[r²SCAN+rVV10] wurtzite-structure ZnO with 4.17% cation-site occupancy by indium and 2.08% charge-compensating metal-site vacancies, zero external stress, random alloy modelled by one Zn45In2O48 SQS (remark: this method missed its lab check): ε∞,⊥ = 4.45, high-frequency relative permittivity ε∞ along c = 4.50
[r²SCAN+rVV10] amorphous phase of Si4O5N2, one Cl2 molecule, at one cell's bottleneck, in a ring of 6 Si, 3 N and 3 O atoms, centred 1.85 Å from the nearest atom of the undisturbed glass, closest contact Cl to Si 2.66 Å, at the transition state (remark: a learned potential made the glass; for the intact gas, which may also react with the glass): net Bader charge on the molecule = -0.06 e, bond distance within the molecule = 1.962 Å, max. glass-atom displacement = 0.76 Å, strain energy stored in the glass = 1.02 eV
[DD-r²SCAN] zinc-blende SiGe, substitutional P impurity at the Ge site adjacent to a substitutional Sb impurity at the Si site, chemically ordered alloy, most stable configuration at every charge state (remark: not checked against measurements): defect relaxation volume in charge state +1 at EF = E_VBM = 10.3 Å³, relaxation volume in charge state +1 with the Fermi level at the conduction band minimum = 7.7 Å³, linear strain dependence of the formation energy under in-plane biaxial tension on (001), defect charge +1, Fermi level pinned at the valence band edge = -72 meV/%, minimum ∂E_form/∂ε over orientations, uniaxial tension along [110] with lateral relaxation, charge state +1, Fermi level at Ev = -65 meV/%, strain coefficient of the formation energy (tension positive) for uniaxial loading along [110] with free lateral relaxation, most positive over orientations, charge +1, Fermi level at EV = -5 meV/%
[HSE06 on r²SCAN+rVV10 geometries] α-PbO2 phase of TiO2 with 2 tin in place of titanium per 8 formula units, single quasirandom configuration, fully relaxed at zero pressure (remark: the same calculation in r2SCAN+rVV10 missed its lab check; these methods wrongly put other TiO2 phases below rutile; the α-PbO2-type cell's phonons weren't tested): E_rel (rutile reference) = -18.8 meV per formula unit
[r²SCAN+rVV10//rev-vdW-DF2] the reaction Ir(MeCp)(cod)* + O* → Ir(cod)* + cyclo[C(CH3)(O)CHCHCHCH]* on Ir(111), cod: 1,5-cyclooctadiene (remark: this method puts whole depositions too far uphill): reaction energy at infinite separation of the adsorbed species = -2.66 eV
[PBEsol + Boltzmann transport with a constant mean free path] HfNiGa (space group P-62m, no. 189), relaxed using the r2SCAN functional (remark: the same calculation in r2SCAN missed its lab check; may not be converged; so anisotropic that a polycrystal's value can lie far from the mean; numerically unsure, as it hardly conducts in one direction): initial slope dρ_H/dB of the ordinary Hall resistivity for B ∥ a at 295 K (negative if electron-like) = 0.568 ×10⁻¹⁰ m³/C, ordinary part of the weak-field Hall coefficient at 295 K for H//c (RH < 0 if electron-like) = 47.1 ×10⁻¹⁰ m³/C, directional mean of the ordinary Hall coefficient for ωcτ ≪ 1 at 295 K (RH < 0 for electrons) = 16.1 ×10⁻¹⁰ m³/C
[transition-state theory on rev-vdW-DF2//r²SCAN+rVV10] clean TiN(100), reaction Mo(PhEt)2 → Mo(PhEt)* + PhEt* (Mo(PhEt)2 = bis(ethylbenzene)molybdenum) at a full inhibitor layer of bis(dimethylamino)dimethylsilane (bound by SiMe2(NMe2)2 → SiC4H12N* + C2H6N*; 1.1 per nm²), less one molecule per cell,, in-plane cell area 1.78 nm², pressure of the gas 10 Pa (remark: not checked against measurements; a by-product's leaving isn't counted; a structure isn't fully relaxed; from a constrained structure, not a true saddle; with estimated vibrations): log10 of the site-normalised net rate (s⁻¹) at 150 °C, parallel reactions not considered = 4.2, log10 of the site-normalised net rate (s⁻¹) at 250 °C, parallel reactions not considered = 3.9, log10 of the site-normalised net rate (s⁻¹) at 350 °C, parallel reactions not considered = 1.4
[r²SCAN on HSE06 geometries] 4H-SiC (space group P63mc), Mg on Si's site next to a vacancy of Si, 4H polytype, charge +1, spin 3/2, on the quasi-cubic site of Si and the quasi-cubic site of Si, about C1 symmetry, nucleus: Si with 4 C at 1.86 to 1.88 Å, 1.86 Å from the atom with the most spin (remark: a state with opposed spins is lower; the ground state is unsure): Voronoi spin population of the atom = 0.010 electrons
[r²SCAN ΔSCF on r²SCAN+rVV10 geometries] dried amorphous SiO2, with strained, exposed Si and 1.4 free OH per nm², C atom (bonded to 2 H, C and P) of intact adsorbed BuPO3H2, coverage 0.69 per nm² (remark: its lab check passed, but had no case like this; one small patch, and a learned potential made the glass; the surface is metastable, as it has a lower form; at best metastable, as a reacted form is lower): carbon 1s ionisation energy referred to the adsorbate-free surface's vacuum level after calibration against a single measured line = 291.88 eV
[ωB97M-V/SMD//B3LYP-D4 with no outer waters] aqueous [MoO2(HPO4)(H2PO4)(OH)(H2O)]²⁻, distorted octahedral, singlet, ligand bound by 2 phosphoryl O, protonated at phosphoryl O ×3; ligand, in any protonation state: phosphate: HOMO eigenvalue = -10.015 eV, LUMO energy level (E_LUMO, potentially a diffuse state) = 0.074 eV, continuum solvation free energy ΔG_solv = -770.6 kJ/mol, dipole moment relative to the centre of mass = 16.64 D
[HSE06 on r²SCAN geometries] amorphous InGaZnO_x (In/Ga/Zn molar ratio 1/3/2), Ga atom (bonded to 5 O; 3.55 Å from the defect) at an O vacancy holding one H (charge +1; as H on metal; the missing O was bonded to 3 Ga and 1 Zn; nearest metals Ga at 1.8 Å, Ga at 2.2 Å, Ga at 2.3 Å, Zn at 2.3 Å and Ga at 2.9 Å) (remark: such values missed their lab check; a learned potential made the glass; the sign means little, as η is near 1): quadrupole interaction constant C_Q of the ⁷¹Ga nucleus = -5.7 MHz
[B2GP-PLYP-D3(BJ)//ωB97X-D3(BJ)] gas-phase negative ion formation via e⁻ + IrOBr4 → IrOBr3⁻ + Br (remark: not checked against measurements; spin-contaminated): thermochemical threshold Eth(0 K) = -2.28 eV
[ωB97M-V/SMD//B3LYP-D4] the third transition state in the aqueous cleavage of the Si-O bond of Si(OH)2F-OSi(OH)3 (a cluster model of SiO2) by water (helped by NH3), 3 further explicit waters, etchant at 1 mol/L, associative path; at this point: Si-O breaks: Si–O(leaving group) Wiberg bond index = 0.23, IAO net charge q(Si) of the central atom = 1.94 e, IAO-derived partial atomic charge on the O being displaced = -1.04 e
[r²SCAN+rVV10] hydroxylated wurtzite ZnO(0001), with 5.6 bridging OH per nm², reaction O-H* + GaMe3 → O-GaMe2* + CH4 (first ligand exchange), 1.08 nm² cell (remark: the polar slab has an unscreened field): Ga-O bond length of the newly formed bond in the product = 1.98 Å
[r²SCAN+rVV10] tetragonal (P42/nmc) ZrO2 with Cd on 3.12% of the cation sites and compensating vacancies on 1.56% of the O sites, stress-free, one quasi-random Zr31CdO63 cell (remark: not checked against measurements): VRH bulk modulus = 189 GPa, shear modulus G (VRH) = 72 GPa
[r²SCAN+rVV10//rev-vdW-DF2] the reaction Rh(cod)* + O* → Rh(cyclo[CH2CH2CHCHCH2CHCHCH])* + OH* on Rh(211), cod: 1,5-cyclooctadiene (remark: the same calculation in rev-vdW-DF2 missed its lab check; the slab's lower magnetic state isn't used): ETS − EIS, with the reactants adsorbed separately as the initial state = 1.18 eV
[PBE0-D3(BJ)//ωB97X-D3(BJ)] ligand-exchange pathway from Pt(CH2CHCH2)2 + SiH2Cl2 to Pt(CH2CHCH2)Cl + SiH2ClCH2CHCH2 in the gas phase (remark: not checked against measurements): enthalpy of reaction at 298 K = 65.2 kJ/mol
[transition-state theory on r²SCAN+rVV10] clean Cu(111) surface, AlCl3 adsorbed on a full inhibitor layer of butanethiol (bound by BuSH → C4H9S* + ½ H2; 6.1 per nm²), less one molecule per cell,, 1.48 nm² surface unit cell (remark: not checked against measurements; the adsorbed precursor has a lower state, perhaps behind a barrier; with estimated vibrations): Arrhenius E_des for intact molecular desorption at 250 °C = 0.47 eV, log10 of the frequency factor for molecular desorption in s⁻¹ at 250 °C = 16.1, lg(k_des/s⁻¹), molecular desorption, T = 150 °C = 10.5, lg(k_des/s⁻¹), molecular desorption, T = 250 °C = 11.6, lg(k_des/s⁻¹), molecular desorption, T = 350 °C = 12.3
[a mean-field microkinetic model on rev-vdW-DF2 (worse than guessing on published processes)] thermal ALD of CuAl2 on Al-terminated θ-CuAl2(001) from [CuI]3, then Al(CH3)2Cl, then H2, doses: 10 Pa for 2 s then 100 Pa for 10 s then 100 Pa for 10 s, with 5 s purges (remark: this model missed its lab check; growth from the precursor alone may be false; saturation is unsure, as dense layers rebuild the surface; unlimited, CVD-like growth from an endless supply of gas, off the film's composition, with solid C favoured; the co-reactant alone keeps depositing its own metal): net number of Al atoms deposited per unit area per cycle at 400 °C = 0.68 atoms/nm², net number of Cu atoms deposited per unit area per cycle at 400 °C = 0.59 atoms/nm²
[ωB97M-V/SMD//B3LYP-D4] the intermediate in the aqueous cleavage of the Si-N bond of Si(CH3)(OH)2-NHSiH3 (a cluster model of SiCN) by H3PO4, 3 further explicit waters, etchant at 1 mol/L, associative path; at this point: adduct: Si–N(leaving group) Wiberg bond index = 0.35, IAO net charge q(Si) of the central atom = 1.75 e, IAO-derived partial atomic charge on the N being displaced = -0.94 e
[binary-encounter-Bethe (BEB) theory on Hartree-Fock orbitals with an ωB97M-V threshold] gaseous NiPr, name: isopropylnitrene (remark: not checked against measurements): electron energy at the peak of the ionisation cross section = 79 eV
[PBEsol on HSE06 geometries] beta-silicon nitride (space group P63/m, no. 176), substitutional O impurity at the N site adjacent to a substitutional P impurity at the Si site, charge +1, spin 1/2, on the N site with 3 Si at a mean 1.73 Å, about Cs symmetry, nucleus: N with 1 P at 1.65 Å and 2 Si at 1.78 Å, 1.65 Å from the atom with the most spin (remark: this charge is never the stable one): ¹⁴N isotropic hyperfine coupling constant = 6.08 MHz, dipolar hyperfine coupling T of ¹⁴N (A∥ = A_iso + 2T) = 7.36 MHz, ¹⁴N quadrupole coupling constant e²qQ/h = -2.17 MHz, Voronoi spin population of the atom = 0.132 electrons
[r²SCAN] underdense amorphous InGaZnO4 of density 5.53 g/cm³, Ga atom (bonded to 4 O; 3.35 Å from the defect) at an O vacancy holding two H (charge 0; as two H on metals; the missing O was bonded to 1 Ga and 2 Zn; nearest metals Zn at 1.7 Å, Ga at 2.2 Å, Zn at 2.6 Å, Zn at 3.3 Å and Ga at 3.7 Å) (remark: such values missed their lab check; a learned potential made the glass; includes a lasting rearrangement of the glass): quadrupole interaction constant C_Q of the ⁷¹Ga nucleus = -13.1 MHz, asymmetry ηQ of the quadrupole coupling tensor = 0.40
[ωB97X-D3(BJ)] gaseous ZrBr3⁻, triplet, anion of: zirconium tribromide (remark: a ground state's spin is unsure): net atomic charge of zirconium in the Hirshfeld scheme = 0.09 e, least positive Hirshfeld charge at a single Br center = -0.39 e, highest net charge on an individual bromine atom from Hirshfeld population analysis = -0.34 e, Hirshfeld spin population on the Zr atom = 1.81, minimum Hirshfeld atomic spin population ρs(Br) = 0.04, max. Hirshfeld spin on any one Br atom = 0.09